GeSi3O8 (space group P312), P312 order with 50% unlike pairs | PBEsol | energy relative to the P3 ordering 0.077 meV per atom